DFT results

At the ωB97M-V/SMD//B3LYP-D4 level, the first transition state in the aqueous cleavage of the Si-O bond of Si(OH)2-O in the ring Si(OH)2O(SiH2O)4 (a cluster model of SiO2) by two HF (3 further explicit waters, etchant at 1 mol/L, its parts already together, associative path; at this point: Si-F forms and 2 H transfers) shows a Wiberg index of the scissile Si–O bond to the leaving group of 0.63, an IAO atomic charge at the Si centre of 1.91 e, a partial charge on the leaving oxygen from intrinsic atomic orbital analysis of -1.02 e and a Si-F Wiberg bond order (forming bond) of 0.23.
At the HSE06 level, the Sc–S complex (Sc_Hf–S_O) in monoclinic HfO₂ (P2₁/c, No. 14) (charge 0, spin 1/2, on the O site with 3 Hf at a mean 2.08 Å, about C1 symmetry, nucleus: O with 3 Hf at 2.07 to 2.13 Å, 2.62 Å from the atom with the most spin) (remark: this charge is never the stable one) shows a ¹⁷O isotropic hyperfine coupling constant of -5.19 MHz, an electron–nuclear dipolar coupling constant T for ¹⁷O (A∥ = A_iso + 2T) of -3.87 MHz, an e²qQ/h for ¹⁷O of -1.37 MHz, an asymmetry parameter η of 0.89, a Voronoi atomic spin population ρ of 0.022 electrons and an atomic s spin population ρ_s (PAW sphere) of 0.001 electrons.